Calculated properties

tetragonal Sr$_{2}$SnTiO$_{6}$ [P4/mmm], started as P4mm by B3LYP → theoretical smallest direct gap 4.042 eV